At the PET-OMAD-S (machine-learned potential) level, a 2D form of AlGa3Te2Se2 shows a mixing enthalpy ΔH_mix with respect to Al2TeSe and Ga2TeSe in the same 2D structure of 10.61 meV atom⁻¹.
At the LDA level, a 2D form of In2TeSe in #186 (1 layer) shows a computed minimum direct band gap of 1.018 eV.
According to EAM (force field), a (010)-oriented intermetallic TiMo surface in #65 (11.5 Å film) has a surface energy per unit area of 1.76 J m⁻².
According to MACE-MPA-0 (machine-learned potential), the Vac_Te⁰ defect (site 4 of 5) in magnesium zinc telluride (MgZn4Te5) in #8 (30-atom cell, from the pure elements) has an energy of formation of 2.91 eV.